When Pb replacing In (site 3 of 6) in In6AsSb5 in P1 (1 in 18) is calculated with BEEF-vdW (remark: doubtful: it includes the strain energy of another functional's geometry), the ΔE_sub is 0.64 eV.